{"compound": "(010) In2GaP2As surface", "space_group": "Cm", "system": "8.2 Å film", "method": "SCAN+rVV10", "remark": "doubtful: it includes the strain energy of another functional's geometry", "specific surface energy [J m⁻²]": 0.76}
{"compound": "(001) BaRh4Sn6 surface", "space_group": "I-42m", "system": "9.6 Å film", "method": "r2SCAN meta-GGA", "specific surface energy [J m⁻²]": 0.94}
{"compound": "(100) Pt2CuGa surface", "space_group": "I4/mmm", "system": "6.0 Å film", "method": "HSE06 hybrid DFT", "remark": "doubtful: it includes the strain energy of another functional's geometry", "specific surface energy [J m⁻²]": 1.72}
{"compound": "(110) Rh3Pd surface", "space_group": "P4/mmm", "system": "7.6 Å film", "method": "HSE06 hybrid DFT", "remark": "doubtful: it includes the strain energy of another functional's geometry", "specific surface energy [J m⁻²]": 2.39}
{"compound": "(010) Ti2Mo3Si3 surface", "space_group": "Ibam", "system": "9.7 Å film", "method": "vdW-DF3-opt1", "remark": "doubtful: it includes the strain energy of another functional's geometry", "specific surface energy [J m⁻²]": 2.81}
{"compound": "(010) Ga3Al2NP4 surface", "space_group": "Cm", "system": "7.5 Å film", "method": "DFT-LDA", "remark": "doubtful: it includes the strain energy of another functional's geometry", "specific surface energy [J m⁻²]": 0.96}
{"compound": "(11-20) MgPbSSe surface", "space_group": "P-6m2", "system": "7.9 Å film", "method": "r2SCAN meta-GGA", "specific surface energy [J m⁻²]": 0.25}
{"compound": "(311) BaBi3 surface", "space_group": "Pm-3m", "system": "4.6 Å film", "method": "DFT (PBEsol)", "specific surface energy [J m⁻²]": 0.46}
{"compound": "(10-10) MgCd2Se3 surface", "space_group": "P-3m1", "system": "6.8 Å film", "method": "DFT-LDA", "remark": "doubtful: it includes the strain energy of another functional's geometry", "specific surface energy [J m⁻²]": 0.71}
{"compound": "(001) Ni3Cu4 surface", "space_group": "C2/m", "system": "10.4 Å film", "method": "PET-OMat-S (machine-learned potential)", "specific surface energy [J m⁻²]": 1.96}
{"compound": "(010) SnSeTe surface", "space_group": "Pnma", "system": "4.0 Å film", "method": "r2SCAN meta-GGA", "specific surface energy [J m⁻²]": 0.27}
{"compound": "(11-20) Mg4PtSi2 surface", "space_group": "R-3m", "system": "11.0 Å film", "method": "HISS", "remark": "doubtful: it includes the strain energy of another functional's geometry", "specific surface energy [J m⁻²]": 0.95}
{"compound": "Cu2SiS2Se", "space_group": "Imm2", "system": "(010) surface, 22.0 Å film", "method": "PET-MAD-S 1.6 (machine-learned potential)", "specific surface energy [J m⁻²]": 0.34}
{"compound": "RuO2", "space_group": "C2/m", "system": "(110) surface, 9.0 Å film", "method": "HSE06 hybrid DFT", "remark": "doubtful: it includes the strain energy of another functional's geometry", "specific surface energy [J m⁻²]": 1.59}
{"compound": "(110) half-Heusler DyPtSb surface", "system": "4.6 Å film", "method": "WC", "remark": "doubtful: it includes the strain energy of another functional's geometry", "specific surface energy [J m⁻²]": 0.59}
{"compound": "(010) Ca3Ir2Ge4 surface", "space_group": "C2/m", "system": "8.6 Å film", "method": "SevenNet-l3i5 (machine-learned potential)", "specific surface energy [J m⁻²]": 0.77}